Simulation summary

We ran CCSD(T)//ωB97X-D3(BJ) on the gas-phase dissociative electron attachment e⁻ + GaMe(OH)2 → Ga(OH)2⁻ + CH3 (remark: not checked against measurements) and found that its thermodynamic energy threshold E<sub>thr</sub> at 0 K is 1.19 eV. When the Ni interstitial (Ni<sub>i</sub>) in polar orthorhombic hafnia (Pca2<sub>1</sub>) is calculated with DFT-HSE06 (remark: a lower state may be missing; less sure for a partly filled d or f shell; the host's gap may be too narrow; this method missed its lab check), the (0/2-) charge transition level above the VBM is 5.05 eV and the (0/2-) charge transition level below the CBM is 1.02 eV. When Pt substituting for Ga (PtGa) in alpha-gallium nitride (with the pure elements as reservoirs) is calculated with DFT-HSE06 (remark: a hybrid suits this metal reservoir poorly; not checked against measurements), the defect formation energy of the -2 charge state for E<sub>F</sub> at the valence band edge is 11.07 eV. When an O atom (bonded to 1 In, 1 Ga and 1 Zn; 2.95 Å from the defect) at an O vacancy (charge +2; the missing O was bonded to 3 In and 1 Zn; nearest metals In at 2.1 Å, Zn at 2.2 Å, In at 2.4 Å, In at 2.9 Å and Ga at 3.0 Å) in amorphous-phase InGaZnO<sub>4</sub> is calculated with LAK on r2SCAN geometries (remark: such values missed their lab check; a learned potential made the glass), the ¹⁷O NMR quadrupolar coupling parameter C_Q is 4.30 MHz. When wurtzite AlN doped with 8.33% La on the cation sites ((0001) film at -1% biaxial strain, one quasi-random Al44La4N48 cell) is calculated with DFT (LDA) (remark: the same calculation in HSE06 missed its lab check), the calculated band gap (counting any defect levels) is 2.92 eV. When the reaction Si-O + CH3OH → Si-OCH3 + H-O of one molecule with one Si-O bond in vitreous SiO<sub>2</sub> (at one 1.61 Å bond picked as typical, with the attacked Si bonded to 4 O, and the leaving O to 2 Si at an angle of 158° to the bond) is calculated with PBE0-D3(BJ) on r2SCAN+rVV10 geometries (remark: not checked against measurements; a learned potential made the glass), the energy of the unreacted molecule adjacent to the bond vs. the isolated molecule and guest-free glass is -0.26 eV. We ran rev-vdW-DF2 on Ge in place of one N atom in the top plane of the N-terminated ε-TaN(10-11) surface (Ge relaxes off the site) (remark: this method missed its lab check on pure metals; metastable, as the impurity lies lower away from the site) and found that its substitution energy (Ge taken from solid Ge, N returned to gaseous NH3 minus 3/2 H2) is 1.46 eV and its E<sub>segr</sub> from a like site at 4.8 Å depth to this site (negative if exothermic) is -4.96 eV. We ran transition-state theory on r2SCAN+rVV10 on the reaction N-H* + MoOF4 → N-MoF4(OH)* on amorphous Si3N4 with 4.3 NH2 and 4.3 NH per nm² (1.16 nm² cell, gas at 10 Pa) (remark: this method missed its lab check on sticking probabilities; a higher saddle may lie on the way; an electron probably moves on adsorption; its edge-sharing tetrahedra may be unusually reactive; one patch of a glass that a learned potential made; the product can fall back, so it assumes a further step that takes 1 s; the saddle may be that of another motion; the slab has a lower form; with estimated vibrations) and found that its log10 of the site-normalised net rate (s⁻¹) at 150 °C, parallel reactions not considered is -14.0, its log10 of the site-normalised net rate (s⁻¹) at 250 °C, parallel reactions not considered is -11.4, its log10 of the site-normalised net rate (s⁻¹) at 350 °C, parallel reactions not considered is -10.9 and its log10 of the site-normalised net rate (s⁻¹) at 450 °C, parallel reactions not considered is -11.1. When acetic acid adsorbed on fluorinated bixbyite Y2O3(111), with 3.1 bridging F per nm² (coverage 0.52 per nm², intact) is calculated with r2SCAN+rVV10 (remark: at best metastable, as a reacted form is lower in r2SCAN+rVV10), the surface deformation energy is 0.19 eV, the adsorbate strain energy (distortion/interaction analysis) is 0.15 eV, the interaction energy of the deformed adsorbate and surface is -1.73 eV and the change in nonlocal dispersion energy on adsorption is -0.19 eV. We ran LAK on TaNiP (Pnma) (r2SCAN structure, axes b < a < c) and found that its ρ₀λ product along a (constant mean free path approximation) is 41.6 ×10⁻¹⁶ Ω m², its product of bulk resistivity and electron mean free path for current along b, with constant mean free path is 42.9 ×10⁻¹⁶ Ω m², its ρ₀λ product along c (constant mean free path approximation) is 41.7 ×10⁻¹⁶ Ω m² and its constant-mean-free-path ρλ (harmonic mean over the three principal axes) is 42.1 ×10⁻¹⁶ Ω m². When gaseous W(CO)4(NH3) (name: amminetetracarbonyltungsten) is calculated with ωB97M-V//ωB97X-D3(BJ), the C 2p contribution to the orbital occupied by the extra electron at the optimized anion geometry is 41 %, the W 5d contribution to the orbital occupied by the extra electron at the optimized anion geometry is 23 %, the O 2p contribution to the orbital occupied by the extra electron at the optimized anion geometry is 16 %, the W 6s contribution to the orbital occupied by the extra electron at the optimized anion geometry is 5 %, the excess-electron MO fraction outside the free atoms' occupied AO shells (optimized anion) is 11 % and the excess-electron orbital RMS radius (optimised anion) is 2.2 Å. When the reaction OH* + CF3COOH → O2CCF3* + H2O (surface group's replacement) on hydroxylated α-Al<sub>2</sub>O<sub>3</sub>(0001) surface (15.3 bridging OH nm⁻²) (1.37 nm² cell) is calculated with RPBE//r2SCAN+rVV10 (remark: not checked against measurements), the E(separated products) − E(separated reactants) is 0.29 eV.